DFT results

compound  symmetry  system  expt.  theory  result
spinel magnesium chromite  -  -  static permittivity 10 (spinel)  r2SCAN+U, with HSE06's ε∞  static dielectric constant κ 8.7
Hg1 S1 Te1 Zn1  #160  (01-18) surface  -  r2SCAN+rVV10  surface energy per unit area 0.43 J/m2
Cd1 Mg2 Te3  #9  -  -  r²SCAN  B0 38 GPa
chalcopyrite BeSnP2  -  -  -  r2SCAN+rVV10  lattice contribution to the thermal conductivity at room temperature, maximized over direction (Boltzmann equation, r2SCAN functional) 36.43 W/mK; increase in lattice thermal conductivity on isotopic purification at room temperature (dispersion-corrected r2SCAN) 17.97 %